Calculated properties

At the r2SCAN+rVV10 level, KNaPb2Br6 (space group R3) shows a hole effective mass m_h* in the (001) plane of 0.61 mₑ and a m_h* (∥ c) of 0.63 mₑ.